Calculated properties

formula, symmetry, functional, result
Ta3Ru2Rh intermetallic, P4/mmm, r2SCAN meta-GGA, N_5d(E_F) of Ta in states/(eV·Ta atom) 0.75; N_4d(E_F) of Ru in states/(eV·Ru atom) 0.35; N_4d(E_F) of Rh in states/(eV·Rh atom) 0.35
RuIrS4 (ruthenium iridium sulfide), P21/c, r2SCAN meta-GGA, N_4d(E_F) of Ru in states/(eV·Ru atom) 0.37; N_5d(E_F) of Ir in states/(eV·Ir atom) 0.38; N_3p(E_F) of S in states/(eV·S atom) 0.36
Mg4Ag2ZnGa2 intermetallic, P-1, r2SCAN meta-GGA, N_4d(E_F) of Ag in states/(eV·Ag atom) 0.028; N_3d(E_F) of Zn in states/(eV·Zn atom) 0.003; N_4s(E_F) of Ga in states/(eV·Ga atom) 0.044; N_4p(E_F) of Ga in states/(eV·Ga atom) 0.40
MgPt5Zn2 intermetallic, I4/mmm, r2SCAN meta-GGA, N_5d(E_F) of Pt in states/(eV·Pt atom) 0.56; N_3d(E_F) of Zn in states/(eV·Zn atom) 0.012
Ca2AgAl intermetallic, P21/m, r2SCAN meta-GGA, N_3d(E_F) of Ca in states/(eV·Ca atom) 0.46; N_4d(E_F) of Ag in states/(eV·Ag atom) 0.048; N_3p(E_F) of Al in states/(eV·Al atom) 0.97
Ti3Mn5P4 (titanium manganese phosphide), Pm, r2SCAN meta-GGA, N_3d(E_F) of Ti in states/(eV·Ti atom) 0.73; N_3d(E_F) of Mn in states/(eV·Mn atom) 0.63; N_3p(E_F) of P in states/(eV·P atom) 0.10
Ba2CeAcSe4 (barium cerium actinium selenide), P2/m, r²SCAN+rVV10, N_5d(E_F) of Ba in states/(eV·Ba atom) 0.56; N_5d(E_F) of Ce in states/(eV·Ce atom) 0.76; N_4f(E_F) of Ce in states/(eV·Ce atom) 1.55; N_6d(E_F) of Ac in states/(eV·Ac atom) 0.84; N_5f(E_F) of Ac in states/(eV·Ac atom) 0.084; N_4p(E_F) of Se in states/(eV·Se atom) 0.045
Y4MgRu2Cu intermetallic, R-3m, r2SCAN meta-GGA, N_4d(E_F) of Y in states/(eV·Y atom) 0.74; N_4d(E_F) of Ru in states/(eV·Ru atom) 0.44; N_3d(E_F) of Cu in states/(eV·Cu atom) 0.15
MgMn3Pd6 intermetallic, P-1, r2SCAN meta-GGA, N_3d(E_F) of Mn in states/(eV·Mn atom) 0.20; N_4d(E_F) of Pd in states/(eV·Pd atom) 0.19
Ti3Rh2Ga3 intermetallic, P-62m, r2SCAN meta-GGA, N_3d(E_F) of Ti in states/(eV·Ti atom) 0.65; N_4d(E_F) of Rh in states/(eV·Rh atom) 0.29; N_4s(E_F) of Ga in states/(eV·Ga atom) 0.024; N_4p(E_F) of Ga in states/(eV·Ga atom) 0.17
MgPtIn4, I4/mcm, r2SCAN meta-GGA, N_5d(E_F) of Pt in states/(eV·Pt atom) 0.17; N_5s(E_F) of In in states/(eV·In atom) 0.10; N_5p(E_F) of In in states/(eV·In atom) 0.36
Sr2Au9Zn3 intermetallic, C222, r2SCAN meta-GGA, N_4d(E_F) of Sr in states/(eV·Sr atom) 0.37; N_5d(E_F) of Au in states/(eV·Au atom) 0.052; N_3d(E_F) of Zn in states/(eV·Zn atom) 0.006
PtHg2 intermetallic, P4/mmm, r2SCAN meta-GGA, N_5d(E_F) of Pt in states/(eV·Pt atom) 0.26; N_5d(E_F) of Hg in states/(eV·Hg atom) 0.016
YScSe2 (yttrium scandium selenide), R3m, r2SCAN meta-GGA, N_4d(E_F) of Y in states/(eV·Y atom) 0.34; N_3d(E_F) of Sc in states/(eV·Sc atom) 0.48; N_4p(E_F) of Se in states/(eV·Se atom) 0.022
Sc4Pt7Si2, Pbam, r2SCAN meta-GGA, N_3d(E_F) of Sc in states/(eV·Sc atom) 0.48; N_5d(E_F) of Pt in states/(eV·Pt atom) 0.18; N_3p(E_F) of Si in states/(eV·Si atom) 0.33
LaMgMnGe2 (lanthanum magnesium manganese germanide), I-4m2, r2SCAN meta-GGA, N_5d(E_F) of La in states/(eV·La atom) 0.46; N_4f(E_F) of La in states/(eV·La atom) 0.079; N_3d(E_F) of Mn in states/(eV·Mn atom) 0.34; N_4s(E_F) of Ge in states/(eV·Ge atom) 0.017; N_4p(E_F) of Ge in states/(eV·Ge atom) 0.18
Ca2Pt6P (calcium platinum phosphide), C2/m, r2SCAN meta-GGA, N_3d(E_F) of Ca in states/(eV·Ca atom) 0.14; N_5d(E_F) of Pt in states/(eV·Pt atom) 0.34; N_3p(E_F) of P in states/(eV·P atom) 0.30
Y6NiIr, Pmc21, r2SCAN meta-GGA, N_4d(E_F) of Y in states/(eV·Y atom) 1.02; N_3d(E_F) of Ni in states/(eV·Ni atom) 0.36; N_5d(E_F) of Ir in states/(eV·Ir atom) 0.25
Y4IrAg intermetallic, F-43m, r2SCAN meta-GGA, N_4d(E_F) of Y in states/(eV·Y atom) 1.12; N_5d(E_F) of Ir in states/(eV·Ir atom) 0.20; N_4d(E_F) of Ag in states/(eV·Ag atom) 0.047
Al5Si (aluminum silicide), Cm, r2SCAN meta-GGA, N_3p(E_F) of Al in states/(eV·Al atom) 0.24; N_3p(E_F) of Si in states/(eV·Si atom) 0.33
Ca2ZnIn8 intermetallic, P4/mmm, r2SCAN meta-GGA, N_3d(E_F) of Ca in states/(eV·Ca atom) 0.38; N_3d(E_F) of Zn in states/(eV·Zn atom) 0.015; N_5s(E_F) of In in states/(eV·In atom) 0.11; N_5p(E_F) of In in states/(eV·In atom) 0.34
Hf2Pd2Ge (hafnium palladium germanide), P4/mbm, r2SCAN meta-GGA, N_5d(E_F) of Hf in states/(eV·Hf atom) 0.49; N_4d(E_F) of Pd in states/(eV·Pd atom) 0.10; N_4s(E_F) of Ge in states/(eV·Ge atom) 0.024; N_4p(E_F) of Ge in states/(eV·Ge atom) 0.22
La2Ag2Ga3 intermetallic, C2/m, r2SCAN meta-GGA, N_5d(E_F) of La in states/(eV·La atom) 0.84; N_4f(E_F) of La in states/(eV·La atom) 0.095; N_4d(E_F) of Ag in states/(eV·Ag atom) 0.075; N_4s(E_F) of Ga in states/(eV·Ga atom) 0.035; N_4p(E_F) of Ga in states/(eV·Ga atom) 0.50
Na2CdPb intermetallic, F-43m, r2SCAN meta-GGA, N_4d(E_F) of Cd in states/(eV·Cd atom) 0.003; N_6s(E_F) of Pb in states/(eV·Pb atom) 0.019; N_6p(E_F) of Pb in states/(eV·Pb atom) 0.25